| formula | case | functional | ΔE$_{mix}$ vs. isostructural 2D WMoS$_{3}$Te and 2D WMoSe$_{3}$Te [meV atom⁻¹] |
|---|---|---|---|
| MoS$_{2}$SeTeW | sheet | GGA-PBEsol | 15.44 |